C in Fd-3m, Mn on C's site, in its lowest form at each charge; r2SCAN; relaxation volume of the defect with charge +1, electron chemical potential at the VBM: 9.1 Å^3; relaxation volume (charge state +1, electron reservoir at the CBM): 9.9 Å^3; gradient of formation energy against tensile biaxial strain, (001) plane, charge +1, p-type limit (E_F at VBM): -458 meV/%; strain sensitivity of the charged-state formation energy at the VBM, q = +1, uniaxial tensile stress along [110], signed per unit tensile strain: -226 meV/%
GeAsSe in Pnna, Alᵢ; r²SCAN+rVV10 with HSE06 band edges (remark: a lower state may be missing); E(+1/−1) - E_VBM: 1.50 eV; E_CBM - E(+1/−1): 0.77 eV
amorphous InGaZnO4 (cooled at 270 K/ps), O atom (neighbours Ga at 1.86 Å (which has 5 O), Zn at 1.94 Å (4 O), In at 2.13 Å (5 O); 2.62 Å from the defect) at an O vacancy (charge 0; the missing O was bonded to 2 Ga and 1 Zn; nearest metals Zn at 1.6 Å, Ga at 1.8 Å, Ga at 1.8 Å, Zn at 3.2 Å and In at 3.4 Å); LAK with a full core hole on r²SCAN geometries (remark: such values missed their lab check; a learned potential made the glass); O K-edge onset energy relative to that of the same atom in the defect-free cell: -0.45 eV; centre-of-gravity shift of the O K-edge absorption spectrum with respect to the same atom in the defect-free cell: -0.19 eV
single gas-phase pair of neutral C and Lu atoms, lowest electronic state found, head-on collision, vs. center-of-mass energy; scalar-relativistic Hartree-Fock (remark: not checked against measurements); minimum interatomic separation R_min in a collision at 3 eV: 1.511 Å; minimum interatomic separation R_min in a collision at 10 eV: 1.289 Å; minimum interatomic separation R_min in a collision at 30 eV: 1.064 Å; minimum interatomic separation R_min in a collision at 100 eV: 0.836 Å; minimum interatomic separation R_min in a collision at 300 eV: 0.634 Å; minimum interatomic separation R_min in a collision at 1000 eV: 0.4335 Å
adsorbate-free Ru(0001), surface Ru atom (bonded to 9 Ru, and to N and Si of the adsorbate; level with the adsorbate-free surface's top heavy atom) beside reacted SiH3(NEt2) (split into C4H10NSi (on Ru) and 3 × H (on Ru)), adsorbed at a surface density of 0.99 × 10¹⁴ per cm²; r²SCAN ΔSCF on r²SCAN+rVV10 geometries (remark: its lab check passed, but had no case like this; other products may be lower); ruthenium 3d5/2 electron binding energy below the Fermi level after calibration against a single experimental peak: 279.85 eV; Ru 3d5/2 binding energy shift relative to the substrate peak: -0.15 eV; Ru 3d5/2 BE shift from the substrate line (initial-state part only): -0.13 eV; Ru 3d5/2 core-level shift from the substrate line (final-state part only): -0.02 eV
otherwise hydrogen-terminated Si(110) surface, band of the Si-H stretch of SiH bonded to two Cl and Si (one mode per cell) at the reacting site after the step SiH2Cl2(g) → SiHCl2* + H* (at two bonded surface atoms (bare Si and bare Si)), in-plane cell area of 1.3 nm²; rev-vdW-DF2 (remark: the product may have lower forms); harmonic frequency: 2175 1/cm
gas-phase reaction ZrCl(OiPr)3 → ZrCl(OiPr)2 + OiPr; PBE0-D3(BJ); Zr-O bond length to the leaving ligand in the reactant: 1.907 Å; total Wiberg-Mayer bond index to the leaving ligand: 1.02; relaxed force constant of the cleaved bond, before cleavage: 388 N/m; QTAIM charge of the leaving ligand in the reactant: -0.62 e; vertical bond dissociation energy, electronic energy only: 512 kJ/mol
Zn-Hf co-doped wurtzite Al₀.₆₇Sc₀.₃₃N with 8.33% Zn and 8.33% Hf on the cation sites, unstressed, disorder represented by a single Al₂₄Sc₁₆Hf₄Zn₄N₄₈ quasirandom cell; r²SCAN+rVV10 (remark: this method missed its lab check; functionals disagree widely); electromechanical coupling coefficient k_t²: 30.5 %
ruthenium replacing one host atom in the outermost plane of the molybdenum (110) surface; BEEF-vdW on rescaled rev-vdW-DF2 geometries (remark: the same calculation in rev-vdW-DF2 missed its lab check on pure metals); E_f(Ru_Mo) with respect to solid Ru and Mo: -0.06 eV; solute segregation energy (zero at the corresponding site 4.4 Å deep, negative where this site is more stable): -0.64 eV
Ta in Im-3m, free-standing 1.24 nm diameter [111] nanowire, 19 atoms per repeat; PBEsol on rescaled r²SCAN geometries (remark: functionals differ widely on its moments); density of states at the Fermi level: 1.51 states/(eV atom)
reaction Si₃H₈* → SiH₃SiH₂* + SiH₃* on Si-terminated PtSi(011) (axes b < a < c); RPBE//rev-vdW-DF2 (remark: not checked against measurements); ΔE_r (each adsorbed species calculated separately): -1.52 eV
hydroxylated β-Ga₂O₃(010) (5.8 terminal + 5.8 bridging OH per nm²) with adsorbed H₂S, undissociated, 0.73 molecules/nm²; RPA+rSE@PBEsol//r²SCAN+rVV10 (remark: not checked against measurements); ΔE_ads (negative means binding): -0.56 eV